Simulation summary

With r²SCAN+rVV10, we obtain for ZB indium phosphide a mean In on-site force constant of 144 N/m and a mean P on-site force constant of 168 N/m. Calculations on melanothallite (Cu2OCl2) with DFT-r2SCAN yield a mean Cu on-site force constant of 176 N/m, a mean O on-site force constant of 206 N/m and a mean Cl on-site force constant of 86 N/m. Calculations on CuAuS (No. 63) (T/K = 300) with DFT-r2SCAN yield a third-order anharmonic force in classically sampled thermal configurations as a percent of the harmonic force of 23, a percent 4-phonon contribution to τ⁻¹ of heat-carrying phonons of 21 and a percentage contribution of tunneling to thermal conductivity of 3. With r²SCAN and r²SCAN+rVV10, we obtain for BiAuSeS (No. 160) a max. polar LO freq. of 383 cm⁻¹. Calculations on ZnGa2TeS3 (No. 1) with DFT-r2SCAN (remark: signs depend on the cell's orientation) yield a d31 of 0.1 pC/N, a d32 of -0.1 pC/N, a d33 of 0.0 pC/N, a d34 of 1.2 pC/N, a d35 of 2.1 pC/N and a d36 of -2.5 pC/N. With r²SCAN + spin-orbit coupling, we obtain for negative charge carriers (e⁻) in Cu2ZnSiTe3S (No. 8) (remark: The undoped crystal's own electrons and holes change the coefficient by 10 μV/K or more up to 10¹⁸ per cm³ at 600 K and up to 10¹⁹ at 900 K, and the second set's often at heavier doping and lower temperature too. Those values hang on the gap, and on giving electrons and holes the same relaxation time. r2SCAN usually makes a gap too narrow. HSE06 gives these bands a gap of 1.02 eV) a S at carrier concentration 1e+18 cm⁻³ and T = 900 K of -187 uV/K, a S at carrier concentration 1e+19 cm⁻³ and T = 900 K of -299 uV/K and a S at carrier concentration 1e+20 cm⁻³ and T = 900 K of -164 uV/K. Calculations on anti-CdCl2-type cesium oxide with r²SCAN+rVV10 yield a u_rms,∥c(Cs, 298 K) of 0.173 Å, an rms displacement of Cs perpendicular to c at 298 K of 0.168 Å, a u_rms,∥c(O, 298 K) of 0.245 Å and an rms displacement of O perpendicular to c at 298 K of 0.162 Å. With DFT-PBEsol, we obtain for HfMn2Al5 (No. 139) an electronic mean free path λ at T = 300 K weighted by contribution to the current of 9.5 nm and a current spin polarization (majority spin positive) of 1 %. Calculations on D019 Fe3Ga with DFT-r2SCAN (remark: In frozen waves, with the same functional and other k-points, the mode nearest to the one at 93 cm⁻¹ lies at 79, so that frequency is doubtful) yield a percent change in lattice parameter a per 1% change in volume of 0.35 and a linear strain along c (%) per 1% increase in volume of 0.30. Calculations on Ba2GeTe5 (Cm) with r²SCAN+rVV10 yield a phonon free energy at 50 K of 15 meV/atom, a phonon free energy at 100 K of 5 meV/atom, a phonon free energy at 200 K of -30 meV/atom, a phonon free energy at 298 K of -77 meV/atom, a phonon free energy at 600 K of -265 meV/atom and a phonon free energy at 1000 K of -574 meV/atom. With r²SCAN+U, we obtain for Mn2(AsO4)(OH) (Pnnm) (remark: without LO-TO splitting) a highest-frequency Γ mode without LO–TO splitting of 3753 cm⁻¹. Calculations on CsCu2Br3 (No. 63) with r²SCAN+rVV10 (remark: has imaginary modes) yield a softest phonon mode frequency (negative if unstable) of -45 cm⁻¹, a high-frequency edge of the phonon DOS of 194 cm⁻¹ and a frequency of the highest longitudinal optical (LO) mode at the Γ point of 194 cm⁻¹.